CaMnO3 (space group Pnma), (120) surface by r²SCAN => surface energy 1.5 J/m²
orthorhombic LiLaMg$_2$ (space group Cmcm, no. 63), (010)-oriented surface, another cut of the same face by r²SCAN => surface energy 0.8 J/m²